monoclinic HfO2 [P21/c], Mg on Hf's site next to N on O's site, charge +2, spin 1/2, on the O site with 3 Hf at a mean 2.08 Å, about C1 symmetry, nucleus: O with 1 N at 1.31 Å and 2 Hf at 2.15 to 2.44 Å, 1.31 Å from the atom with the most spin; r2SCAN on HSE06 geometries; quadrupole coupling eQVzz/h of ¹⁷O -11.5 MHz; net spin on the atom (in its Voronoi cell) 0.204 electrons
α-quartz SiO2 [P3221], Ga on Si's site next to N on O's site, charge -1, spin 1/2, about C1 symmetry, nucleus: O with 2 Si at 1.60 to 1.63 Å, 2.81 Å from the atom with the most spin; r2SCAN on HSE06 geometries; quadrupole coupling eQVzz/h of ¹⁷O -5.08 MHz; net spin on the atom (in its Voronoi cell) 0.006 electrons